Formula & Space group & Functional & Mean Bader basin volume (Ni) [Å³] & Mean Bader basin volume (C) [Å³] & Mean Bader basin volume (O) [Å³] & Mean Bader basin volume (N) [Å³] & Mean Bader basin volume (H) [Å³] \\
\hline
C$_{20}$H$_{20}$N$_6$NiO$_{10}$ & P$\bar{1}$ & r2SCAN+rVV10 & 9.0 & 9.8 & 15.8 & 11.5 & 4.5 \\